| formula | symmetry | system | theory | remark | result |
|---|---|---|---|---|---|
| TiTaN₂ | I4₁/amd | gold atom occupying a nitrogen lattice site, chemically ordered alloy | DFT (r2SCAN) | not checked against measurements | defect formation energy of dissolved Au, chemical potentials set by bulk Au and N2 7.52 eV |
| Si2Cl6(ads) → SiCl2SiCl3(ads) + Cl(ads) on Si-terminated CoSi2(111), CH2CHCH2-precovered at 5.4 nm⁻² | - | 1.12 nm² cell | RPBE//rev-vdW-DF2 | the surface itself rearranges; the barrier may be too high, as the path starts above the reactants' lowest state; the layer rearranges into a higher form than its reference, and a lower one may exist; the barrier may be too low, as DFT didn't follow the whole path; the reactant is unbound in this method, so this means little | energy barrier for the surface reaction from the adsorbed initial state 1.65 eV |
| the gas-phase dissociative ionization e⁻ + TaCl2(NMe2) → TaCl2 + NMe2⁺ (rearranged) + 2 e⁻ | - | - | CCSD(T)//ωB97X-D3(BJ) | not checked against measurements; a ground state's spin is unsure | 0 K thermochemical threshold energy 9.83 eV |
| the aqueous cleavage of the Si-H bond of SiH3-H by F⁻ with NH4⁺ | - | 3 further explicit waters, etchant at 1 mol/L, its parts already together, associative path | LC-ωPBE-D3(BJ)/SMD//B3LYP-D4 | this method missed its lab check | ΔG(separated reactants → reactant complex) at 25 °C 24.9 kJ/mol; Gibbs free energy of the first transition state (Si-F bond formation) relative to the separated reactants at 25 °C 63.6 kJ/mol; Gibbs free energy change for forming the intermediate adduct from the separated reactants at 25 °C 55.4 kJ/mol; ΔG_TS2 (Si-H breaking + H transfer, T = 25 °C, relative to the free reactants) 92.1 kJ/mol; Gibbs free energy change from the separated reactants to the product complex at 25 °C -22.4 kJ/mol |
| OH-terminated α-cristobalite SiO2(101) with 4.9 single Si-OH groups per nm² | - | band of the Si-O stretch of OH bonded to Si (mixed with the bend of OH bonded to Si; motion of the slab's own bonds; 6 modes per cell) at the reacting site before the step O-H* + HfCp2Me2 → O-Hf(C5H5)2Me* + CH4, 1.6 nm² cell | DFT (PBEsol) | not checked against measurements | integrated IR absorption intensity per cell, polarised along the surface normal 380 km/mol |
| cubic Y2O3 | - | Al_{Y}-N_{O} pair, charge 0, spin 1/2, on the Y site with 6 O at a mean 2.28 Å, about C1 symmetry, nucleus: O with 1 Al at 1.85 Å and 3 Y at 2.33 to 2.41 Å, 2.9 Å from the atom with the most spin | hybrid DFT (HSE06) | - | p-orbital spin population in the atom's PAW sphere 0.015 electrons |
| uncoated RuO2(110) substrate | - | ordered monolayer of the sulfonic acid C8H18O3S (R-SO3H → RSO3* + H*, R = octyl, H* on a surface anion), 5.1 molecules per nm², 2 per cell | r2SCAN+rVV10 on rev-vdW-DF2 geometries | this kind of calculation missed its lab check; r2SCAN+rVV10's magnetism here may be an artefact; such changes were mostly too negative; not every molecule is bonded to the surface; protons moved, so the layer isn't quite the equation's product; without spin, though the layer may be magnetic | ΔΦ -0.70 eV |
| cassiterite (SnO2) | - | Pd_{Sn}, in its lowest form at each charge | DD-r2SCAN | the supercell may bias an open shell's anisotropy; not checked against measurements | linear strain dependence of the formation energy under in-plane biaxial tension on (001), defect charge -1, Fermi level pinned at the valence band edge 32 meV/%; rate of change of formation energy with axial tensile strain, stress applied along [100] only, charge -1, electron chemical potential at the valence band maximum 6 meV/% |
| CdTe | F-43m | interstitial Cu at the Te core of the Frank partial of interstitial type, Burgers vector 1/3⟨111⟩, line along ⟨110⟩, fault plane (111), lowest core structure found, one defect per 18.5 Å of line | DFT (r2SCAN) | - | dNN(Cu), bulk, q = +1 2.64 Å; Löwdin atomic charge on Cu in the bulk (q = +1) 0.50 e |
| hafnon (HfSiO4) | - | B_{Si}-Y_{Hf} pair, charge -1, spin 1/2, about Cs symmetry, nucleus: Si with 4 O at 1.62 to 1.63 Å, 4.84 Å from the atom with the most spin | hybrid DFT (HSE06) | the isotropic part lacks core polarization | isotropic ²⁹Si hyperfine parameter A_iso 1.03 MHz; silicon-29 dipolar hyperfine coupling constant (A∥ − A_iso)/2 -0.33 MHz |
| amorphous oxide with a metal composition of In:Ga:Zn = 1:1:2 | - | O atom (bonded to 2 In and 1 Ga; 3.50 Å from the defect) at an O vacancy holding one H (charge +1; as H on metal; the missing O was bonded to 1 In, 1 Ga and 2 Zn; nearest metals Ga at 1.8 Å, Zn at 2.2 Å, In at 2.5 Å, Zn at 2.9 Å and Ga at 3.2 Å) | HSE06 on r2SCAN geometries | such values missed their lab check; a learned potential made the glass | oxygen-17 quadrupolar coupling C_Q 3.80 MHz |
| gaseous BH2(OtBu) | - | name: (tert-butoxy)borane | binary-encounter-Bethe (BEB) theory on G0W0 levels//ωB97X-D3(BJ) | not checked against measurements | total electron-impact ionization cross section at 12 eV 0.135 Å²; total electron-impact ionization cross section at 15 eV 1.28 Å²; total electron-impact ionization cross section at 20 eV 4.71 Å²; total electron-impact ionization cross section at 30 eV 9.96 Å²; total electron-impact ionization cross section at 50 eV 14.4 Å²; total electron-impact ionization cross section at 70 eV 15.4 Å² |
| reconstructed, unterminated β-Si3N4(0001) slab | - | one impact of a neutral 25 eV O atom, incident along the normal, on a line that passes 1.78 Å from N 0.8 Å below the top and 0.46 Å from Si 1.9 Å below the top, slab at 0 K | r2SCAN molecular dynamics | one trajectory, not a mean | O projectile depth at deepest penetration (from the topmost host atom, positive downward) 0.96 Å; minimum projectile–N distance along the trajectory 1.66 Å; minimum projectile–Si distance along the trajectory 1.11 Å; maximum recoil energy of any Si target atom 13.53 eV; maximum recoil energy of any N target atom 6.98 eV |
| dissociation of adsorbed CH3CH2OH into adsorbed CH3CHOH and H on CH2CHCH2-precovered Ru(0001) (2.9 CH2CHCH2 per nm²) | - | 1.02 nm² cell | r2SCAN+rVV10//rev-vdW-DF2 | the same calculation in rev-vdW-DF2 missed its lab check on clean surfaces' barriers; it binds differently on the clean surface | transition-state energy relative to that on the clean surface, both referenced to the gas phase 0.45 eV |
| AlAs | - | Al_{As}, net spin 1 μB at charge -1 and 0 μB at charge -2 | DFT (r2SCAN) | such barriers missed their lab check, and real ones can be far lower | electron capture barrier Eb (classical, CCD, initial charge state q = -1) 0.03 eV; Marcus barrier for electron capture in charge state -1 0.02 eV; nonradiative hole capture barrier in the Marcus approximation, charge state -2 before capture 1.56 eV |
| monoclinic HfO2 | - | Ca_{Hf}-Vac_{O} pair, charge -1, spin 1/2, on the O site with 3 Hf at a mean 2.08 Å, about C1 symmetry, nucleus: O with 3 Hf at 2.04 to 2.18 Å, 3.73 Å from the atom with the most spin | DD-PBE0 on HSE06 geometries | - | ¹⁷O isotropic hyperfine coupling constant -7.81 MHz; ¹⁷O anisotropic HFCC A_aniso (A∥ = A_iso + 2A_aniso) -1.41 MHz; oxygen-17 quadrupole coupling constant (QCC) 1.13 MHz; Voronoi spin population of the atom 0.035 electrons |
| single H-WTe2 sheet on a polar single sheet of Ga2S3 in the α-In2Se3 structure type | - | 1×1 on 1×1 cells, the polar layer strained to fit, the polar layer's dipole away from H-WTe2, which lies on its sixfold side | optB86b-vdW | not checked against measurements; rough, as the gap is nearly or fully closed | vacuum-aligned VBM (upper-side vacuum) -4.886 eV; conduction band edge with respect to the vacuum level above the slab -4.764 eV |
| tetragonal (P42/nmc) ZrO2 with N on 3.12% of the anion sites and compensating vacancies on 1.56% of the O sites | - | clamped to the polar phase's (111) plane at 0% biaxial strain, in its own lowest orientation, Zr32O61N2 cell | HSE06 on r2SCAN+rVV10 geometries | not checked against measurements | highest occupied level relative to that of the polar Pca2_1 film, aligned at the anions 0.20 eV; conduction band minimum relative to that of the polar Pca21 film (aligned at the anions) 0.54 eV |
| regular indium–oxygen bond near the interface of Al2O3 on cation-terminated In0.5Ga0.5As(001) | - | 0.5 Å into the amorphous Al2O3 from interface 1, the upper cation-terminated (001) face of In0.5Ga0.5As against Al2O3, total charge 0, reaction: among the atoms of In-O + H2, a step that breaks As-In, As-In, Ga-O, In-O and H-H and forms In-O, In-O, Ga-H and O-H | r2SCAN+rVV10 + transition-state theory with a kT/h prefactor | one path at one site in one model; a more direct path may be much lower; not checked against measurements | log₁₀ of the forward reaction rate (s⁻¹) including zero-point energy at 125 °C 6.6; log₁₀ of the forward reaction rate (s⁻¹) including zero-point energy at 400 °C 9.4 |
| bare Cu2O (111) substrate | - | C atom (in CH3; bonded to 3 H, and to Cu of the surface) of reacted Hf(MeCp)2Me(OMe) (split into C13H17HfO (on O) and CH3 (on Cu)), coverage 0.81 per nm² | r2SCAN+rVV10 | another termination may be more stable; the surface is metastable, as it has a lower form; includes a rearrangement of the slab; other products may be lower | C-H bond length (min) 1.09 Å; longest C–H bond length 1.10 Å; C–Cu bond length to the surface 1.89 Å; height z (z = 0 at the top heavy atom of the adsorbate-free surface) 1.3 Å |
| 4H-SiC | - | Pt_{Si}, 4H polytype, charge -2, spin 1, on the hexagonal site of Si, about C3v symmetry, nucleus: Si with 4 C at 1.80 to 1.90 Å, 3.1 Å from the atom with the most spin, mean of 3 alike | r2SCAN on HSE06 geometries | the ground state is unsure; the isotropic part lacks core polarization | isotropic ²⁹Si hyperfine parameter A_iso -12.1 MHz; silicon-29 dipolar hyperfine coupling constant (A∥ − A_iso)/2 -0.67 MHz |
| pre-reactive complex for the protonolysis reaction RuF5 + HCl → RuClF4 + HF in the gas phase | - | quartet | ωB97X-D3(BJ) | - | entropy difference ΔS vs. free reactants (298 K, 1 bar) -126.7 J/(mol K); Hirshfeld charge of the first reactant fragment -0.27 e; sum of atomic spin populations over the first reactant 3.00 |
| V_O with added H near the a-Hf0.5Zr0.5O2/a-SiO2 interface | - | 1.2 Å into the amorphous Hf0.5Zr0.5O2 from interface 1 | HISS | one site in one model; a metastable level in HSE06; the passivant doesn't stay bonded at the defect; includes a wider rearrangement of the stack; the same calculation in HSE06 missed its lab check | trap energy ET − EV for the +3/+2 transition, with respect to the a-Hf0.5Zr0.5O2 valence band 5.16 eV |
| sphalerite (ZnS) | - | Vac_{S}-H_{i} pair, charge -1, C2v symmetry, local vibrational mode: the 2nd highest of 3, a bend or wag of H across its bonds to Zn and Zn | DFT (r2SCAN) | the cell may be too small | fraction of the mode's kinetic energy localized on the defect's H atom 0.98; angular deviation from ⟨100⟩ of the motion of the hydrogen atom in the defect 1 deg |